Calculated properties

When VWC2 in Pmm2 (-3% biaxial strain in the (001) plane) is calculated with optB88-vdW, the DOS within ~0.2 eV of E<sub>F</sub> is 0.671 states/eV per atom, the mean Fermi velocity ⟨v<sub>F</sub>⟩ is 3.095 10⁵ m/s, the total energy per atom referenced to zero strain is 41.66 meV/atom and the average in-plane stress (tensile positive) is -23.86 GPa.
When B2 YAu is calculated with LDA, the DOS within ~0.2 eV of E<sub>F</sub> is 0.614 states/eV per atom and the mean Fermi velocity ⟨v<sub>F</sub>⟩ is 6.004 10⁵ m/s.
When YGa<sub>3</sub> in Pm-3m is calculated with r2SCAN, the DOS within ~0.2 eV of E<sub>F</sub> is 0.384 states/eV per atom.
We ran RPBE on AgGa in Cmmm and found that its DOS within ~0.2 eV of E<sub>F</sub> is 0.264 states/eV per atom and its mean Fermi velocity ⟨v<sub>F</sub>⟩ is 11.61 10⁵ m/s.